{"formula": "HfO2", "sg": "Pca2_1", "case": "pair made of hafnium-site silicon and interstitial oxygen, charge -1, spin 1/2, about C1 symmetry, nucleus: O with 1 Si at 1.77 Å and 2 Hf at 2.15 to 2.34 Å, 2.48 Å from the atom with the most spin", "xc": "DD-PBE0 on HSE06 geometries", "remark": "this charge is never the stable one; the electron may be partly the host's own", "isotropic ¹⁷O hyperfine coupling a [MHz]": -11.6, "axial ¹⁷O hyperfine coupling b (A∥ = a + 2b) [MHz]": -6.02, "quadrupole coupling eQVzz/h of ¹⁷O [MHz]": -4.24, "net spin on the atom (in its Voronoi cell) [electrons]": 0.034}